First-principles data

crystal & space group & functional & remark & largest atomic moment [μB] & magnetisation [T] & lead of parallel spins over the best other order [meV per magnetic atom] \\
\hline
Mg$_2$VO$_3$ & P$\bar{3}$m1 & r2SCAN+U & - & 2.18 & 0.00 & -272 \\
GdAgTi$_2$O$_6$ & Pmn2$_1$ & r2SCAN & the magnetic order is undecided & 6.87 & 0.72 & 0.0 \\